Calculated properties

Formula & Symmetry & Theory & Result \\
\hline
RbNaCu$_2$O$_4$ & No. 2 & r2SCAN+rVV10 & net spin moment 0.0 μB per atom \\
NaTl$_3$Mo$_2$O$_8$ & No. 164 & HSE & theoretical band-gap energy 4.4 eV \\